Within hybrid DFT (HSE06), manganese substituting for calcium in ordered Ba₀.₅Ca₀.₅O (Pnma) is found to have a (+3/+2) level relative to the valence band maximum of 0.21 eV, a (+3/+2) level's depth below the conduction band minimum of 4.06 eV, a (+2/+1) level relative to the valence band maximum of 0.84 eV, a (+2/+1) level's depth below the conduction band minimum of 3.43 eV, a (+1/0) level relative to the valence band maximum of 1.93 eV and a (+1/0) level's depth below the conduction band minimum of 2.33 eV.

Within DD-RSH-CAM, a sulfur-site vacancy in NdTlS₂ (R3̄m) (remark: 4f levels left out) is found to have a (+2/+1) level relative to the valence band maximum of 1.34 eV, a (+2/+1) level's depth below the conduction band minimum of 1.04 eV, a (+1/0) level relative to the valence band maximum of 1.49 eV and a (+1/0) level's depth below the conduction band minimum of 0.89 eV.

Nitrogen substituting for oxygen in V₃LaO₉ (P2₁/m) (site 4f at 0.39 0.59 0.56) was studied in r2SCAN with HSE06 band edges (remark: further charges may be stable), where its (+3/+2) level relative to the valence band maximum equals 1.56 eV, its (+3/+2) level's depth below the conduction band minimum equals 2.64 eV, its (+2/+1) level relative to the valence band maximum equals 1.81 eV, its (+2/+1) level's depth below the conduction band minimum equals 2.40 eV, its (+1/−1) level relative to the valence band maximum equals 1.98 eV and its (+1/−1) level's depth below the conduction band minimum equals 2.22 eV.

Within r2SCAN with HSE06 band edges, a selenium-site vacancy in CdCu₂SiSe₃S (Cm) (site 2a at 0.64 0 0.22) is found to have a (+2/0) level relative to the valence band maximum of 0.30 eV, a (+2/0) level's depth below the conduction band minimum of 1.38 eV, a (0/−1) level relative to the valence band maximum of 1.54 eV and a (0/−1) level's depth below the conduction band minimum of 0.14 eV.

Within hybrid DFT (HSE06), Ca on Al's site in Ca11Al14O32 (C2) (site 4c at 0.02 0.13 0.29) (remark: further charges may be stable) is found to have a (0/−1) level relative to the valence band maximum of 1.20 eV and a (0/−1) level's depth below the conduction band minimum of 3.70 eV.

A scandium-site vacancy in Sc₂TeO₆ (P4₂/mnm) was studied in hybrid DFT (HSE06) (remark: further charges may be stable), where its (+1/0) level relative to the valence band maximum equals 1.18 eV, its (+1/0) level's depth below the conduction band minimum equals 3.17 eV, its (0/−3) level relative to the valence band maximum equals 1.23 eV and its (0/−3) level's depth below the conduction band minimum equals 3.11 eV.

Li on Sr's site in SrLaSbTe (R3m) was studied in hybrid DFT (HSE06), where its (0/−1) level relative to the valence band maximum equals 0.03 eV and its (0/−1) level's depth below the conduction band minimum equals 0.89 eV.

Within hybrid DFT (HSE06), Pt on Ba's site in Ba2PtZrO6 (Fm-3m) (remark: further charges may be stable) is found to have a (+2/+1) level relative to the valence band maximum of 0.17 eV, a (+2/+1) level's depth below the conduction band minimum of 3.14 eV, a (+1/0) level relative to the valence band maximum of 0.46 eV and a (+1/0) level's depth below the conduction band minimum of 2.85 eV.

Hydrogen at an interstitial site in GeTa₂O₆ (Cc) was studied in DD-RSH-CAM, where its (+1/−1) level relative to the valence band maximum equals 3.09 eV and its (+1/−1) level's depth below the conduction band minimum equals 0.75 eV.

Within DFT (r2SCAN), tin substituting for gallium complexed with oxygen substituting for nitrogen in wurtzite GaN (P6₃mc) is found to have a (+2/0) level relative to the valence band maximum of 1.88 eV.

Yttrium substituting for aluminum complexed with titanium substituting for aluminum in wurtzite AlN (P6₃mc) was studied in PBE0, where its (+1/0) level relative to the valence band maximum equals 3.92 eV and its (0/−1) level relative to the valence band maximum equals 5.25 eV.

Within r2SCAN with HSE06 band edges, lithium on the platinum site in Li₂PtI₆O₁₈ (P3) (remark: further charges may be stable) is found to have a (−2/−3) level relative to the valence band maximum of 1.50 eV and a (−2/−3) level's depth below the conduction band minimum of 2.03 eV.

N vacancy in Ba3NF3 (P21/m) was studied in DD-RSH-CAM (remark: further charges may be stable), where its (+3/+2) level relative to the valence band maximum equals 0.77 eV, its (+3/+2) level's depth below the conduction band minimum equals 2.70 eV, its (+2/+1) level relative to the valence band maximum equals 2.17 eV and its (+2/+1) level's depth below the conduction band minimum equals 1.30 eV.

Within r2SCAN+rVV10 with HSE06 band edges, indium substituting for cadmium in ordered CdSn₀.₅Si₀.₅As₂ (I4̄) (site 2a at 0 0 0) is found to have a (+1/0) level relative to the valence band maximum of 0.91 eV and a (+1/0) level's depth below the conduction band minimum of 0.00 eV.

Holmium substituting for zinc in VZn₂N₃ (Cmc2₁) was studied in r2SCAN with HSE06 band edges (remark: further charges may be stable; 4f levels left out), where its (+1/0) level relative to the valence band maximum equals 2.30 eV and its (+1/0) level's depth below the conduction band minimum equals 0.04 eV.

Within r2SCAN with HSE06 band edges, cerium substituting for germanium in β-Ge₃N₄ (P6₃/m) is found to have a (+1/0) level relative to the valence band maximum of 0.55 eV, a (+1/0) level's depth below the conduction band minimum of 3.16 eV, a (0/−1) level relative to the valence band maximum of 3.27 eV and a (0/−1) level's depth below the conduction band minimum of 0.43 eV.

Within r2SCAN with HSE06 band edges, O vacancy in CaAg2O4 (I41/a) is found to have a (+2/+1) level relative to the valence band maximum of 0.72 eV, a (+2/+1) level's depth below the conduction band minimum of 1.76 eV, a (+1/0) level relative to the valence band maximum of 1.29 eV, a (+1/0) level's depth below the conduction band minimum of 1.19 eV, a (0/−1) level relative to the valence band maximum of 2.28 eV and a (0/−1) level's depth below the conduction band minimum of 0.20 eV.

Within r2SCAN with HSE06 band edges, nitrogen substituting for silicon in AgBa₂Si₃ (Fddd) (site 16f at 0.12 0.47 0.12) is found to have a (+1/0) level relative to the valence band maximum of 0.16 eV and a (+1/0) level's depth below the conduction band minimum of 0.01 eV.

Interstitial N in Ga7BN8 (Cm) was studied in hybrid DFT (HSE06) (remark: further charges may be stable), where its (+3/+2) level relative to the valence band maximum equals 0.25 eV, its (+3/+2) level's depth below the conduction band minimum equals 3.18 eV, its (+2/+1) level relative to the valence band maximum equals 1.07 eV, its (+2/+1) level's depth below the conduction band minimum equals 2.36 eV, its (+1/0) level relative to the valence band maximum equals 1.17 eV and its (+1/0) level's depth below the conduction band minimum equals 2.26 eV.

Interstitial H in Ba3Sc4O9 (R-3m) was studied in r2SCAN with HSE06 band edges, where its (+1/−1) level relative to the valence band maximum equals 3.01 eV and its (+1/−1) level's depth below the conduction band minimum equals 1.95 eV.

Interstitial H in Hg3ZnS4 (P-43m) was studied in r2SCAN+rVV10 with HSE06 band edges, where its (+1/0) level relative to the valence band maximum equals 1.04 eV and its (+1/0) level's depth below the conduction band minimum equals 0.00 eV.

Cd vacancy in Cd4ZnS5 (R3m) (site 3a at 0 0 0.2) was studied in hybrid DFT (HSE06), where its (+4/+2) level relative to the valence band maximum equals 0.21 eV, its (+4/+2) level's depth below the conduction band minimum equals 1.99 eV, its (+2/0) level relative to the valence band maximum equals 0.73 eV, its (+2/0) level's depth below the conduction band minimum equals 1.46 eV, its (0/−2) level relative to the valence band maximum equals 1.03 eV and its (0/−2) level's depth below the conduction band minimum equals 1.16 eV.

Neodymium substituting for lithium in Li₂GeO₃ (Cmc2₁) was studied in hybrid DFT (HSE06) (remark: further charges may be stable; 4f levels left out), where its (+2/0) level relative to the valence band maximum equals 3.92 eV and its (+2/0) level's depth below the conduction band minimum equals 1.75 eV.

Within r2SCAN with HSE06 band edges, a zinc-site vacancy in AlZnAsS (R3m) (remark: further charges may be stable) is found to have a (−1/−2) level relative to the valence band maximum of 1.14 eV and a (−1/−2) level's depth below the conduction band minimum of 1.13 eV.